## ScTi3Be2Si4 (Amm2)
a learned potential, on a structure that the potential relaxed and DFT didn't results
MLIP-relaxed volume (no DFT relaxation): 14.32 Å3/atom
MLFF formation energy E_form of the MLFF-optimised structure without DFT re-optimisation: -0.449 eV/atom
energy relative to competing phases from a machine-learning potential, on a geometry optimized with the potential but not with DFT: 175 meV per atom

## Li5NBr2 (Immm)
r2SCAN+rVV10 results
cell volume per atom: 16.9 Å3/atom